First-principles data

With r2SCAN+rVV10 on rescaled r2SCAN geometries, we obtain for C trapped at a vacancy of Si in CoSi (space group P213) (remark: not checked against measurements) a common logarithm of the vacancy content per matrix atom that puts half of the C in C–vacancy complexes at 100 °C of -44.9, a common logarithm of the vacancy content per matrix atom that puts half of the C in C–vacancy complexes at 400 °C of -25.1 and a common logarithm of the vacancy content per matrix atom that puts half of the C in C–vacancy complexes at 800 °C of -15.9.
Calculations on the V_Ni–C complex in Ni2Al3 (space group P-3m1) with RPBE on rescaled r2SCAN geometries (remark: not checked against measurements) yield a common logarithm of the vacancy content per matrix atom that puts half of the C in C–vacancy complexes at 100 °C of -13.1, a common logarithm of the vacancy content per matrix atom that puts half of the C in C–vacancy complexes at 400 °C of -7.5 and a common logarithm of the vacancy content per matrix atom that puts half of the C in C–vacancy complexes at 800 °C of -4.9.
Calculations on C trapped at a vacancy in Fe (space group Im-3m) (ferromagnetic) with r2SCAN on rescaled RPBE geometries (remark: not checked against measurements; this functional tends to overestimate metals' moments) yield a common logarithm of the vacancy content per matrix atom that puts half of the C in C–vacancy complexes at 100 °C of -4.3, a common logarithm of the vacancy content per matrix atom that puts half of the C in C–vacancy complexes at 400 °C of -2.6 and a common logarithm of the vacancy content per matrix atom that puts half of the C in C–vacancy complexes at 800 °C of -1.9.
With RPBE on rescaled r2SCAN geometries, we obtain for the V_Al–C complex in NiAl (space group Pm-3m) (remark: not checked against measurements; the lone vacancy reconstructs, with one Ni atom moved from its own site to a site of Al) a common logarithm of the vacancy content per matrix atom that puts half of the C in C–vacancy complexes at 100 °C of -15.4, a common logarithm of the vacancy content per matrix atom that puts half of the C in C–vacancy complexes at 400 °C of -8.6 and a common logarithm of the vacancy content per matrix atom that puts half of the C in C–vacancy complexes at 800 °C of -5.4.
With r2SCAN+rVV10 on rescaled r2SCAN geometries, we obtain for the V_Al–C complex in CuAl2 (space group I4/mcm) (remark: not checked against measurements) a common logarithm of the vacancy content per matrix atom that puts half of the C in C–vacancy complexes at 100 °C of -4.0, a common logarithm of the vacancy content per matrix atom that puts half of the C in C–vacancy complexes at 400 °C of -2.6 and a common logarithm of the vacancy content per matrix atom that puts half of the C in C–vacancy complexes at 800 °C of -1.9.
With RPBE on rescaled r2SCAN geometries, we obtain for the V_Ta–C complex in TaN (space group P-6m2) (remark: not checked against measurements) a common logarithm of the vacancy content per matrix atom that puts half of the C in C–vacancy complexes at 100 °C of -35.4, a common logarithm of the vacancy content per matrix atom that puts half of the C in C–vacancy complexes at 400 °C of -19.6 and a common logarithm of the vacancy content per matrix atom that puts half of the C in C–vacancy complexes at 800 °C of -12.3.
Calculations on the V_Al–C complex in Al3Sc (space group Pm-3m) with r2SCAN+rVV10 on rescaled r2SCAN geometries (remark: not checked against measurements) yield a common logarithm of the vacancy content per matrix atom that puts half of the C in C–vacancy complexes at 100 °C of -2.2, a common logarithm of the vacancy content per matrix atom that puts half of the C in C–vacancy complexes at 400 °C of -1.6 and a common logarithm of the vacancy content per matrix atom that puts half of the C in C–vacancy complexes at 800 °C of -1.3.
Calculations on C trapped at a vacancy in Ir (space group Fm-3m) with r2SCAN (remark: not checked against measurements) yield a common logarithm of the vacancy content per matrix atom that puts half of the C in C–vacancy complexes at 100 °C of -16.0, a common logarithm of the vacancy content per matrix atom that puts half of the C in C–vacancy complexes at 400 °C of -9.2 and a common logarithm of the vacancy content per matrix atom that puts half of the C in C–vacancy complexes at 800 °C of -6.1.
Calculations on C trapped at a vacancy in Rh (space group Fm-3m) with r2SCAN+rVV10 on rescaled r2SCAN geometries (remark: not checked against measurements) yield a common logarithm of the vacancy content per matrix atom that puts half of the C in C–vacancy complexes at 100 °C of -8.3, a common logarithm of the vacancy content per matrix atom that puts half of the C in C–vacancy complexes at 400 °C of -5.0 and a common logarithm of the vacancy content per matrix atom that puts half of the C in C–vacancy complexes at 800 °C of -3.4.
Calculations on the V_Rh–C complex in RhAl (space group Pm-3m) with RPBE on rescaled r2SCAN geometries (remark: not checked against measurements) yield a common logarithm of the vacancy content per matrix atom that puts half of the C in C–vacancy complexes at 100 °C of -16.3, a common logarithm of the vacancy content per matrix atom that puts half of the C in C–vacancy complexes at 400 °C of -9.4 and a common logarithm of the vacancy content per matrix atom that puts half of the C in C–vacancy complexes at 800 °C of -6.2.
Calculations on the V_Al–C complex in OsAl (space group Pm-3m) with RPBE on rescaled r2SCAN geometries (remark: not checked against measurements; the lone vacancy reconstructs, with one Os atom moved from its own site to a site of Al) yield a common logarithm of the vacancy content per matrix atom that puts half of the C in C–vacancy complexes at 100 °C of -9.4, a common logarithm of the vacancy content per matrix atom that puts half of the C in C–vacancy complexes at 400 °C of -5.1 and a common logarithm of the vacancy content per matrix atom that puts half of the C in C–vacancy complexes at 800 °C of -3.2.
With r2SCAN on rescaled RPBE geometries, we obtain for the C–vacancy complex in Co (space group Fm-3m) (ferromagnetically ordered) (remark: not checked against measurements; this functional tends to overestimate metals' moments) a common logarithm of the vacancy content per matrix atom that puts half of the C in C–vacancy complexes at 100 °C of -5.6, a common logarithm of the vacancy content per matrix atom that puts half of the C in C–vacancy complexes at 400 °C of -3.5 and a common logarithm of the vacancy content per matrix atom that puts half of the C in C–vacancy complexes at 800 °C of -2.6.